DFT results

[HSE06 on r²SCAN geometries] amorphous indium gallium oxide with an atomic In:Ga ratio of 1:5, Ga atom (neighbours O at 1.83, 1.86, 2.02 and 2.10 Å; nearest metal Ga at 2.97 Å; 3.67 Å from the defect) at an O vacancy (charge +1; the missing O was bonded to 3 Ga; nearest metals Ga at 1.8 Å, Ga at 1.8 Å, Ga at 2.0 Å, Ga at 3.3 Å and Ga at 3.5 Å) (remark: not checked against measurements; a learned potential made the glass; this method's Ga and In couplings were 30 to 70% too small in two measured radicals; the isotropic part lacks core polarization; this form is never the stable one in HSE06): a_iso for ⁶⁹Ga = 171 MHz, principal ⁶⁹Ga hyperfine coupling constant of smallest magnitude = 166 MHz, ⁶⁹Ga hyperfine principal value (intermediate in magnitude) = 166 MHz, largest-magnitude principal value of the ⁶⁹Ga hyperfine tensor = 181 MHz
[ωB97M-V without VV10//ωB97X-D3(BJ)] gaseous Sc(OMe), name: methoxoscandium (remark: not checked against measurements): rotationally averaged electronic polarisability in the static limit = 18.6 Å³
[r²SCAN+rVV10 on rescaled rev-vdW-DF2 geometries] interstitially dissolved Cl in the subsurface region of RhAl(110) terminated by Al and Rh, 1.3 Cl atoms/nm², most stable site 2.15 to 4.3 Å deep (remark: the same calculation in rev-vdW-DF2 missed its lab check on pure metals): absorption energy E_abs of Cl referenced to HCl(g) − 1/2 H2(g) (negative when exothermic) = 7.65 eV, energy relative to the adsorbed state Cl* = 8.97 eV
[DD-PBE0 on HSE06 geometries] diamond cubic Si (Fd-3m), Zn on Si's site next to Zn on Si's site, charge 0, spin 1, about D3d symmetry, nucleus: Si with 4 Si at 2.36 Å, 3.83 Å from the atom with the most spin, mean of 6 alike (remark: the ground state is unsure; probably depends on the cell's size; the isotropic part lacks core polarization): isotropic ²⁹Si hyperfine parameter A_iso = -1.70 MHz, axial component b of the ²⁹Si hyperfine tensor (A∥ = a + 2b) = -1.09 MHz
[transition-state theory on optB88-vdW//r²SCAN+rVV10] bare W(110) surface, reaction MoCp2H2 → MoH(C5H5)2* + H* (MoCp2H2 = bis(cyclopentadienyl)dihydridomolybdenum) at a full inhibitor layer of aniline (bound by aniline → C6H6N* + ½ H2; 2.0 per nm²), less one molecule per cell,, 1.48 nm² cell, gas at 10 Pa (remark: not checked against measurements; an unconfirmed saddle; with estimated vibrations): Arrhenius activation energy for reaction from the adsorbed state (250 °C) = 0.07 eV, log10 k_fwd (k_fwd in s⁻¹, adsorbed reactant) at 250 °C = 12.4, lg(k_rev/s⁻¹), T = 250 °C = 12.7, log10 γ (γ = reaction probability per collision) at 250 °C = 0.0
[scalar-relativistic r²SCAN] isolated neutral H–In atom pair, lowest electronic state found, spin-unrestricted: spin-squared expectation value ⟨S²⟩ at 0.05 Å = 2.01, spin-squared expectation value ⟨S²⟩ at 0.07 Å = 2.01, spin-squared expectation value ⟨S²⟩ at 0.1 Å = 2.01, spin-squared expectation value ⟨S²⟩ at 0.125 Å = 2.00, spin-squared expectation value ⟨S²⟩ at 0.15 Å = 2.00, spin-squared expectation value ⟨S²⟩ at 0.2 Å = 2.00
[r2SCAN meta-GGA] a-In–Ga–Zn–O with cation ratio In:Ga:Zn = 1:3:2, Ga atom (bonded to 4 O; 3.89 Å from the defect) at interstitial H (charge -1; as a hydroxyl; nearest metals Zn at 2.5 Å, In at 2.7 Å, Ga at 2.8 Å, In at 2.8 Å and In at 3.0 Å) (remark: not checked against measurements; a learned potential made the glass; metals trap two of the electrons, and in HSE06 such forms are almost never as stable as charge +1; includes a lasting rearrangement of the glass; without the cell's charged background, about 0.2 eV higher per unit of positive charge; with the core hole its sign may differ): initial-state ΔBE(Ga 1s) vs. the Ga mean in the defect-free film = 0.18 eV, initial-state Ga 1s core-level binding energy shift relative to the same atom in the defect-free structure = -0.12 eV
[r²SCAN+rVV10] otherwise clean Si0.25Ge0.75(001)-2×1, reaction H* + H* → H2(g) (recombinative desorption) at the two atoms of one dimer (Si-H and Si-H), 2.51 nm² cell (remark: one random arrangement of the alloy): R(H-H) in the transition-state geometry, new bond = 0.99 Å, R(Si-H) in the transition-state geometry, shorter of the two bonds broken = 1.66 Å, R(Si-H) in the transition-state geometry, longer of the two bonds broken = 2.02 Å, lower bound on the magnitude of the imaginary frequency at the transition state = 886 cm^-1
[HSE06-D3(BJ) on r²SCAN+rVV10 geometries] single Cl2 molecule on freestanding graphene with a pore formed by removing one six-carbon ring and substituting O for the 6 edge atoms (remark: r2SCAN+rVV10 missed its lab check on the few such cases measured; some fragments have no bond to the sheet; one such state, which may not be the lowest): energy relative to the free gas (dissociated) = 0.754 eV
[scalar-relativistic r²SCAN] isolated neutral Rh–Bi atom pair, lowest electronic state found, spin-unrestricted: net number of unpaired spins at a separation of 1 Å = 2, net number of unpaired spins at a separation of 1.1 Å = 2, net number of unpaired spins at a separation of 1.2 Å = 2, net number of unpaired spins at a separation of 1.3 Å = 2, net number of unpaired spins at a separation of 1.4 Å = 2, net number of unpaired spins at a separation of 1.5 Å = 2
[HSE06 on r²SCAN geometries] a-In–Ga–Zn–O with cation ratio In:Ga:Zn = 1:3:6, Ga atom (bonded to 4 O; 3.10 Å from the defect) at interstitial H (charge +1; as a hydroxyl; nearest metals Ga at 2.4 Å, In at 2.6 Å, In at 2.6 Å, Zn at 2.7 Å and Zn at 2.9 Å) (remark: such values missed their lab check; a learned potential made the glass): quadrupole interaction constant C_Q of the ⁷¹Ga nucleus = 20.5 MHz
[RPA@PBEsol//r²SCAN+rVV10] adsorbed HF on a hydroxylated rutile SnO2(110) slab with 4.7 terminal OH and 4.7 bridging OH per square nanometre, coverage 0.78 per nm², intact (remark: not checked against measurements; partly dissociated, with a bond stretched by over 18%; depends on the slab's thickness): E_ad (negative values indicate attraction to the surface) = -0.52 eV
[r²SCAN+rVV10//rev-vdW-DF2] SiH3 overlayer on Mo(321), 1.11 nm² cell: ΔE_f per adsorbate at 0.9 nm^-2 vs. SiH4(g) and H2(g), mean = -2.74 eV, ΔE_f per adsorbate at 2.7 nm^-2 vs. SiH4(g) and H2(g), mean = -2.78 eV, ΔE_f per adsorbate at 7.2 nm^-2 vs. SiH4(g) and H2(g), mean = -2.18 eV, ΔE_f per adsorbate at 8.1 nm^-2 vs. SiH4(g) and H2(g), mean = -1.97 eV, ΔE_f per adsorbate at 10.8 nm^-2 vs. SiH4(g) and H2(g), mean = -1.29 eV
[r2SCAN meta-GGA] Al on Ti's site in amorphous Ti38B25N37, mean over sites (remark: not checked against measurements; a learned potential made the glass): formation energy of the substitutional atom, bulk Al and Ti references = 1.66 eV
[harmonic transition-state theory on rev-vdW-DF2] CH3CH2CH* → CH3CH2C* + H* on the Ni/Si-terminated NiSi(010) surface (lattice parameters b < a < c) (remark: this method missed its lab check on barriers): 200 °C forward rate constant, log10(k/s⁻¹) = 5.3, 300 °C forward rate constant, log10(k/s⁻¹) = 6.7, 400 °C forward rate constant, log10(k/s⁻¹) = 7.6, lg(k_rev/s⁻¹) at 300 °C, site-normalised, unit coverages = 7.9
[HSE06 ΔSCF on r²SCAN geometries] α-quartz SiO2 (P3221), Au on Si's site, charge -3, atom: Si with 4 O at 1.60 to 1.66 Å and 1 Au at 2.55 Å, 2.6 Å from the defect (remark: such values missed their lab check; the frozen core may make Si's shifts 10 to 20% too large): Si 2p XPS chemical shift relative to the defect-free host = -3.42 eV